Simulation summary

Within DFT-r2SCAN, double perovskite La2MgGeO6 is found to have a ρ_calc of 6.66 g/cm³, a decomposition energy (negative if stable) of -26 meV per atom and an energy of cohesion of 6.15 eV/atom. Within DFT-r2SCAN, Pt2Cu7 (Cmcm) is found to have a ρ_calc of 12.44 g/cm³, a decomposition energy (negative if stable) of 91 meV per atom, an energy of cohesion of 4.34 eV/atom and a total DOS at the Fermi energy of 0.37 per eV per atom. When AgInS2 (I-42d) is measured, the density is 4.97 g/cm³ (chalcopyrite). chalcopyrite silver indium disulfide (I-42d) was studied in DFT-r2SCAN, where its ρ_calc equals 4.84 g/cm³, its decomposition energy (negative if stable) equals -31 meV per atom and its energy of cohesion equals 3.37 eV/atom. In the lab, AlO(OH) (Pnma) shows a density of 3.44 g/cm³ (diaspore, printed as specific gravity). alpha-aluminum oxide hydroxide was studied in r²SCAN+rVV10, where its ρ_calc equals 3.41 g/cm³, its decomposition energy (negative if stable) equals -22 meV per atom and its energy of cohesion equals 5.49 eV/atom. GdCuZn2 (Cmcm) was studied in r²SCAN+rVV10, where its ρ_calc equals 8.48 g/cm³, its decomposition energy (negative if stable) equals 14 meV per atom, its energy of cohesion equals 3.27 eV/atom and its total DOS at the Fermi energy equals 0.48 per eV per atom. Zr2Mn3Ni (P63/mmc) was studied in DFT-r2SCAN, where its ρ_calc equals 6.96 g/cm³, its decomposition energy (negative if stable) equals 7 meV per atom, its energy of cohesion equals 4.53 eV/atom and its total DOS at the Fermi energy equals 0.79 per eV per atom. Within DFT-r2SCAN, Hf3C2O (C2/m) is found to have a ρ_calc of 12.94 g/cm³, a decomposition energy (negative if stable) of 46 meV per atom, an energy of cohesion of 7.86 eV/atom and a total DOS at the Fermi energy of 0.24 per eV per atom. Within DFT-r2SCAN, Y5Sb4S (I4/m) is found to have a ρ_calc of 5.67 g/cm³, a decomposition energy (negative if stable) of 22 meV per atom, an energy of cohesion of 4.92 eV/atom and a total DOS at the Fermi energy of 0.21 per eV per atom. Y8As4S3 (C2/m) was studied in DFT-PBEsol, where its ρ_calc equals 5.24 g/cm³, its decomposition energy (negative if stable) equals 20 meV per atom and its total DOS at the Fermi energy equals 0.42 per eV per atom. orthorhombic zinc silicon nitride (Pna21) was studied in DFT-r2SCAN, where its ρ_calc equals 4.91 g/cm³, its decomposition energy (negative if stable) equals -206 meV per atom and its energy of cohesion equals 4.90 eV/atom. Within r²SCAN+rVV10, Tl2BeGeTe4 (I-42m) is found to have a ρ_calc of 7.04 g/cm³, a decomposition energy (negative if stable) of 19 meV per atom and an energy of cohesion of 3.12 eV/atom. BaCu3Si2 (Cmcm) was studied in DFT-r2SCAN, where its ρ_calc equals 6.23 g/cm³, its decomposition energy (negative if stable) equals 64 meV per atom, its energy of cohesion equals 4.08 eV/atom and its total DOS at the Fermi energy equals 0.36 per eV per atom. Within DFT-r2SCAN, BaAg2SiS4 (I-42m) is found to have a ρ_calc of 4.58 g/cm³, a decomposition energy (negative if stable) of -26 meV per atom and an energy of cohesion of 4.10 eV/atom. Within r²SCANh, La24Ga7VO48 (Cm) is found to have a ρ_calc of 6.11 g/cm³ and a decomposition energy (negative if stable) of 8 meV per atom. Within DFT-r2SCAN, Ti3MnCo4 (R-3m) is found to have a ρ_calc of 6.97 g/cm³, a decomposition energy (negative if stable) of -5 meV per atom, an energy of cohesion of 4.93 eV/atom and a total DOS at the Fermi energy of 0.40 per eV per atom. Within DFT-r2SCAN, CdSnSb2 (I-42d) is found to have a ρ_calc of 5.63 g/cm³, a decomposition energy (negative if stable) of -27 meV per atom, an energy of cohesion of 2.45 eV/atom and a total DOS at the Fermi energy of 0.00 per eV per atom. Within r²SCANh, Hg8Zn7NiO16 (R-3m) is found to have a ρ_calc of 9.26 g/cm³ and a decomposition energy (negative if stable) of 62 meV per atom. Within DFT-r2SCAN, MgZn2S3 (Fdd2) is found to have a ρ_calc of 3.38 g/cm³, a decomposition energy (negative if stable) of 21 meV per atom and an energy of cohesion of 3.45 eV/atom. As measured, Y (P63/mmc) has a density of 4.47 g/cm³ and a cohesive energy of 103 kcal/mol (298 K). Within DFT-r2SCAN, hcp yttrium is found to have a ρ_calc of 4.37 g/cm³, a decomposition energy (negative if stable) of 0 meV per atom, an energy of cohesion of 4.13 eV/atom and a total DOS at the Fermi energy of 0.86 per eV per atom. Within r²SCAN+rVV10, K2SnTe2 (Cmc21) is found to have a ρ_calc of 3.95 g/cm³, a decomposition energy (negative if stable) of 48 meV per atom and an energy of cohesion of 2.92 eV/atom. SrIr2O6 (P-31m) was studied in DFT-r2SCAN, where its ρ_calc equals 7.46 g/cm³, its decomposition energy (negative if stable) equals 13 meV per atom and its energy of cohesion equals 5.08 eV/atom. Mn2Ti3O8 (C2/m) was studied in DFT-r2SCAN, where its ρ_calc equals 4.35 g/cm³, its decomposition energy (negative if stable) equals 41 meV per atom and its energy of cohesion equals 6.23 eV/atom. Within r²SCAN+rVV10, ZrSnSe4 (Imm2) is found to have a ρ_calc of 5.49 g/cm³, a decomposition energy (negative if stable) of 58 meV per atom and an energy of cohesion of 4.32 eV/atom. In experiments on CaCu (Pnma), the density is 3.52 g/cm³ (α, X-ray diffraction). CaCu (Pnma) was studied in r²SCAN+rVV10, where its ρ_calc equals 3.71 g/cm³, its energy of cohesion equals 3.26 eV/atom and its total DOS at the Fermi energy equals 0.481 per eV per atom. Within DFT-r2SCAN, TiVC2 (C2/m) (NM calculation) is found to have a ρ_calc of 5.38 g/cm³, an energy of cohesion of 6.90 eV/atom and a total DOS at the Fermi energy of 0.378 per eV per atom. Mg2HgCdS4 (I-42m) was studied in DFT-r2SCAN, where its ρ_calc equals 4.22 g/cm³, its decomposition energy (negative if stable) equals 27 meV per atom and its energy of cohesion equals 3.17 eV/atom. Cs3IO5 (P4/nmm) was studied in DFT-r2SCAN, where its ρ_calc equals 4.99 g/cm³, its decomposition energy (negative if stable) equals 12 meV per atom and its energy of cohesion equals 3.18 eV/atom. La2SiAs (Cmcm) was studied in DFT-r2SCAN, where its ρ_calc equals 5.56 g/cm³, its decomposition energy (negative if stable) equals 34 meV per atom, its energy of cohesion equals 5.14 eV/atom and its total DOS at the Fermi energy equals 0.48 per eV per atom. DyIr6B4 (P6/mmm) was studied in DFT-r2SCAN, where its ρ_calc equals 14.64 g/cm³, its decomposition energy (negative if stable) equals 33 meV per atom and its total DOS at the Fermi energy equals 0.23 per eV per atom. Within r²SCAN+rVV10, CuMg8Cd16Zn7Se32 (C2) is found to have a ρ_calc of 5.01 g/cm³, a decomposition energy (negative if stable) of 23 meV per atom and an energy of cohesion of 3.05 eV/atom. K2Ca2Si2O7 (P63/mcm) was studied in DFT-r2SCAN, where its ρ_calc equals 2.76 g/cm³, its decomposition energy (negative if stable) equals 61 meV per atom and its energy of cohesion equals 5.60 eV/atom. Within DFT-r2SCAN, Co11PdGa24 (I4/mmm) is found to have a ρ_calc of 7.53 g/cm³, a decomposition energy (negative if stable) of 21 meV per atom, an energy of cohesion of 3.66 eV/atom and a total DOS at the Fermi energy of 0.46 per eV per atom.